When SrCaMg4Ag8 in P4/mmm, no. 123 is calculated with r2SCAN+D4 (remark: doubtful: it includes the strain energy of another functional's geometry), the energy of mixing from CaMg2Ag4 and SrMg2Ag4 in the I4/mmm structure is 1.656 meV/atom.